DFT results

Compound  Symmetry  System  Functional  D(E) averaged from about 0.4 eV below to about 0.4 eV above E$_F$ [states/eV per atom]
monoclinic In$_4$HgTe$_3$  P2/c  As substituting for Te (As$_{\mathrm{Te}}$) (site 2 of 3), 1 in 12  DFT (r2SCAN)  0.348